Simulation summary

fcc Cu Σ9 (114)[11̄0] symmetrical tilt grain boundary with Si impurity, substituting for Cu 2.1 Å from the boundary plane, one solute atom per 1.08 nm²; r²SCAN (remark: this method missed its lab check); segregation energy from a substitutional site in bulk Cu (negative if bound): -0.03 eV
Ir at the coincidence interface of Cu(111) with β-Si3N4(0001), most stable interstitial site, one solute atom per 0.50 nm², matched at 9:1 surface cells, rotated by 0°, Si3N4 strained by -0.3% and -0.3%; r²SCAN (remark: not checked against measurements; an idealized interface, with no sites tried inside the Si3N4); segregation energy from a substitutional site in bulk Cu (negative if bound): 0.95 eV
Be at the coincidence interface of Cu(111) with bcc Ta(110), substituting on the most open Cu site, one solute atom per 0.78 nm², matched at 14:10 surface cells, rotated by 10.2°, Ta strained by 3.1% and -2.7%; r²SCAN (remark: not checked against measurements; an idealized interface, with no sites tried inside the Ta); segregation energy from a substitutional site in bulk Cu (negative if bound): 0.08 eV